Calculated properties

With r²SCAN, we obtain for a Zn atom (bonded to 5 O; 3.74 Å from the defect) at an O vacancy (charge 0; the missing O was bonded to 1 In, 2 Ga and 1 Zn; nearest metals Ga at 1.5 Å, Zn at 1.7 Å, Ga at 2.4 Å, In at 2.5 Å and In at 3.5 Å) in a-InGaZnO4 obtained at a quenching rate of 270 K ps⁻¹ (remark: not checked against measurements; a learned potential made the glass; with the core hole its sign may differ) a Zn 1s binding energy shift in the initial-state approximation, relative to the Zn mean in the pristine film of -0.13 eV and an initial-state contribution to the Zn 1s binding energy shift, referenced to the same atom with no defect present of -0.04 eV.

Calculations on a Zn atom (bonded to 4 O; 3.00 Å from the defect) at an O vacancy holding one H (charge +1; as H on metal; the missing O was bonded to 2 In and 2 Zn; nearest metals Zn at 1.8 Å, In at 2.2 Å, In at 2.4 Å, Zn at 2.6 Å and Zn at 3.0 Å) in amorphous oxide of In and Zn in the atomic ratio 1:3 with r²SCAN (remark: not checked against measurements; a learned potential made the glass; without the cell's charged background, about 0.2 eV higher per unit of positive charge; with the core hole its sign may differ) yield a Zn 1s binding energy shift in the initial-state approximation, relative to the Zn mean in the pristine film of 0.23 eV and an initial-state contribution to the Zn 1s binding energy shift, referenced to the same atom with no defect present of -0.02 eV.